Simulation summary

crystal & case & method & remark & 33 component of the piezoelectric stress tensor e [C m⁻²] & 31 component of the piezoelectric stress tensor e [C m⁻²] & 32 component of the piezoelectric stress tensor e [C m⁻²] & 15 component of the piezoelectric stress tensor e [C m⁻²] & 24 component of the piezoelectric stress tensor e [C m⁻²] \\
\hline
Mg,W-codoped polar orthorhombic ZrO$_{2}$ (Pca2₁) with 3.12% Mg and 3.12% W on the cation sites & 0 GPa, Zr$_{30}$MgWO$_{64}$ quasirandom supercell, single configuration, single domain, 1-axis on the long axis, 3-axis on the polarization vector as defined from cubic fluorite & DFT (LDA) & not checked against measurements & -1.80 & -1.44 & -1.72 & -0.21 & 0.77 \\